DFT results

ωB97X-D3(BJ) gives the insertion reaction Nb(CH3)3Cl2 + SiH2 → Nb(SiH2Cl)(CH3)3Cl in the gas phase (remark: the bond is only partly broken in the product) an entropy of reaction at 298 K and 1 bar of -166.5 J/(mol K) and a ZPE correction to ΔH_rxn of 18.2 kJ/mol.

LAK on r²SCAN geometries gives an O atom (bonded to 1 In, 1 Ga and 2 Zn; 2.93 Å from the defect) at an O vacancy holding one H (charge +1; as H on metal; the missing O was bonded to 1 Ga and 2 Zn; nearest metals Ga at 1.9 Å, Zn at 2.0 Å, Zn at 2.8 Å, Zn at 3.0 Å and Zn at 3.3 Å) in amorphous In-Ga-Zn-O (In:Ga:Zn = 2:1:1) (remark: such values missed their lab check; a learned potential made the glass) a ¹⁷O quadrupole coupling C_Q (eQV_zz/h) of 1.80 MHz.

ωB97M-V/C-PCM//B3LYP-D4 predicts that the aqueous cleavage of the Si-O bond of SiH-O at a corner of the cage Si4O6, whose other corners bear H (a cluster model of hydrogen silsesquioxane) by acid hydrolysis with H3O⁺ (3 further explicit waters, etchant at 1 mol/L, associative path) (remark: this method missed its lab check; the change with temperature is unreliable; probably too high, as the hydronium must stay beside the bond) has a log10(k_Eyring/s⁻¹) per bond at 80 °C with 1 mol/L etchant of 0.5 and a log10(k_Eyring/s⁻¹) per bond at 160 °C with 1 mol/L etchant of 1.0.

HSE06 gives an N DB (two Si backbonds) + H near the Si3N4/Si(001) interface (a-Si3N4 side of interface 2, d = 4.1 Å) (remark: one site in one model; shallow levels aren't counted; a lower structure may be missing) a stable charge q for E_V ≤ E_F ≤ E_C of Si of 0.00 e.

r²SCAN+rVV10 predicts that aminated monoclinic HfO2(001), with 3.8 bridging NH2 and 3.8 bridging OH per nm², after adsorbing 1.9 HF per nm² (1.05 nm² cell) (remark: a rebuilt layer, which a real surface needn't reach; the starting surface has a lower form) has a mean net atomic charge (Bader) of added F with 2 Hf neighbors of -0.78 e and a mean F-Hf bond length for added F bonded to 2 Hf of 2.155 Å.

PBE0-D3(BJ)/SMD//B3LYP-D4 predicts that the cleavage of the Si–N bond of the silicon nitride cluster model Si(NH2)3-N(SiH3)2 by H3PO4 in aqueous solution (with 3 extra explicit water molecules and 1 M etchant, via an associative route other than the lowest route identified) (remark: this method missed its lab check; rough, as a constrained structure stands in for a saddle; ωB97M-V's Si-N barriers are far below those from measured etch rates) has a Gibbs free energy barrier at 25 °C (largest rise from the reactants or any preceding minimum) of 64.1 kJ/mol.

r²SCAN+rVV10 gives one HCl molecule in F-doped silicon oxide (SiOF) with 7 at.% F (amorphous Si36F8O68 model) (bottleneck of one cell, ring = 11 Si + 11 O, d(bottleneck center–nearest atom) = 1.74 Å in the unperturbed host, guest–host d_min = 1.82 Å for H···O) (remark: not checked against measurements; the glass is a bond-switching model) an energy barrier for permeation from the gas phase to the highest saddle point on the most favourable path through the glass of 1.00 eV, an activation energy for diffusion, from the most stable site to the top of the easiest path through the glass of 1.41 eV and a zero-point energy correction to the permeation barrier of 0.07 eV.

r²SCAN gives a Zn atom (bonded to 4 O at 1.91 to 2.00 Å) in amorphous In-Ga-Zn-O (In:Ga:Zn = 4:2:3) (melt-quench model no. 2, without defects) (remark: such values missed their lab check; a learned potential made the glass) a C_Q(⁶⁷Zn) of 20.0 MHz and an asymmetry parameter of the nuclear quadrupole interaction of 0.40.

rev-vdW-DF2 predicts that the reaction cyclo[CH2CHCHCHCHCH]* → C6H6* + H* on Al-terminated Al3Ti(110) (remark: this method missed its lab check) has an activation energy (E_a) relative to the adsorbed reactant state of 0.74 eV.

unimolecular rate theory on ωB97M-V//PBE0-D3(BJ) predicts that gaseous Al(N(CH3)2)(C2H5)2 (10 Pa in N2 diluent (100 Pa)) (remark: this method missed its lab check on main-group rates) has a lg(k/s⁻¹) at 100 °C, total for one-step unimolecular decomposition of -9.7, a lg(k/s⁻¹) at 200 °C, total for one-step unimolecular decomposition of -4.8, a lg(k/s⁻¹) at 300 °C, total for one-step unimolecular decomposition of -1.7, a lg(k/s⁻¹) at 400 °C, total for one-step unimolecular decomposition of 0.6 and a temperature at which the overall one-step unimolecular dissociation rate reaches 0.01 s⁻¹ of 290 °C.

r²SCAN gives interstitial Si in 4H-SiC (4H polytype, charge +2, atom: C with 5 Si at 1.86 to 2.05 Å, 1.9 Å from the defect) a net Bader charge on C in the ground state of -2.84 e and a C Bader charge variation ΔQ with respect to the perfect lattice of -0.11 e.

r²SCAN gives an O atom (bonded to 3 Ga; 2.71 Å from the defect) at an O vacancy holding two H (charge 0; as two H on metals; the missing O was bonded to 3 Ga; nearest metals Ga at 1.6 Å, Ga at 1.8 Å, Ga at 2.7 Å, Ga at 2.8 Å and Ga at 3.4 Å) in Ga2O3 with an amorphous structure (remark: such values missed their lab check; a learned potential made the glass) a ¹⁷O quadrupole coupling C_Q (eQV_zz/h) of 5.07 MHz and an asymmetry parameter of the nuclear quadrupole interaction of 0.17.

r²SCAN+rVV10 predicts that a full inhibitor layer of pinacolborane (bound by HBpin + H* → BC6H12O2* + H2) on OH-terminated amorphous Al2O3 (7.2 OH nm⁻²) (surface cell area 1.11 nm², 2.7 molecules nm⁻²) (remark: one patch of a glass that a learned potential made; the slab has a lower form) has a mean interatomic distance of the B-O bonds to the surface of 1.34 Å, a mean Bader charge of the largest adsorbed fragment of a molecule of 0.80 e and a Δμ_z of the cell relative to the uninhibited surface, with z along the outward normal and positive meaning positive end outward of 0.41 e Å.

r²SCAN predicts that an In vacancy next to an O vacancy in bixbyite In2O3 (defect charge -1, In site with CN = 6, host d(In–O) = 2.13–2.23 Å) (remark: such values missed their lab check, which had only other elements) has an In 3d initial-state CLS (binding-energy scale, perfect-crystal reference) of one atom at a distance of 2.8 Å from the defect centre of -0.05 eV, an In 3d initial-state CLS (binding-energy scale, perfect-crystal reference) of one atom at a distance of 3.1 Å from the defect centre of 0.42 eV, an In 3d initial-state CLS (binding-energy scale, perfect-crystal reference) of one atom at a distance of 3.2 Å from the defect centre of 0.33 eV, an In 3d initial-state CLS (binding-energy scale, perfect-crystal reference) of one atom at a distance of 3.5 Å from the defect centre of -0.61 eV, an In 3d initial-state CLS (binding-energy scale, perfect-crystal reference) of one atom at a distance of 3.6 Å from the defect centre of -0.62 eV and an In 3d initial-state CLS (binding-energy scale, perfect-crystal reference) of one atom at a distance of 4.0 Å from the defect centre of -0.72 eV.

HSE06-D3(BJ)//r²SCAN+rVV10 gives the reaction Ru(PhEt)(Et-chd) → Ru(PhEt)* + Et-chd (Ru(PhEt)(Et-chd) = (1-ethyl-1,4-cyclohexadiene)(ethylbenzene)ruthenium) at a full inhibitor layer of bis(dimethylamino)dimethylsilane (bound by SiMe2(NMe2)2 + H* → SiC4H12N* + C2H7N; 2.1 per nm²) on OH-terminated amorphous SiO2 (4.1 OH nm⁻²) (surface cell area 1.45 nm²) (remark: not checked against measurements; a spectator ligand has slipped on or left its metal; one patch of a glass that a learned potential made; other bonds change too; the slab has a lower form) a net reaction energy with reactants and products at infinite separation of 2.32 eV.

transition-state theory on r²SCAN+rVV10 predicts that the reaction Al(CH3)3(g) + H* → Al(CH3)2* + CH4(g) (exchange with a surface group; the molecule's C atom bonds to the surface group's H atom, and the rest of the molecule stays on the surface) at a surface Al atom on AlN (0001) face covered with adsorbed hydrogen (0.75 ML H coverage, 1.00 nm² surface cell) (remark: not checked against measurements; other bonds change too) has a log10 of the number of barrier crossings per second per free site from the gas at 1 Torr, 1100 °C of -0.9, a log10 of the number of barrier crossings per second per free site from the gas at 1 Torr, 1350 °C of -0.8 and a log10 of the number of barrier crossings per second per free site from the gas at 1 Torr, 1600 °C of -0.7.